| Formula | Space group | System | Method | Manganese Bader net charge in the minimum-energy state [e] | m_Mn, lowest-energy state [Bohr magnetons] | Defect-induced volume change upon relaxation, lowest-energy state [Å^3] | Shortest Mn–Ti interatomic distance in the most stable configuration [Å] | Shortest Mn–Al interatomic distance in the most stable configuration [Å] |
|---|---|---|---|---|---|---|---|---|
| hexagonal Ti2AlN | #194 | Mn diffusion via vacancies, on Al's site, paired with a vacancy of Al | DFT (r2SCAN) | -0.79 | 3.72 | 0.8 | 2.84 | 2.92 |